DD-PBE0 on HSE06 geometries gives a vacant O site (VO) in monoclinic zirconia (space group No. 14) (charge -1, spin 1/2, on the O site with 4 Zr at a mean 2.21 Å, about C1 symmetry, nucleus: Zr with 7 O at 2.05 to 2.29 Å, 5.81 Å from the atom with the most spin) (remark: not checked against measurements) a quadrupole coupling eQVzz/h of ⁹¹Zr of -24.5 MHz.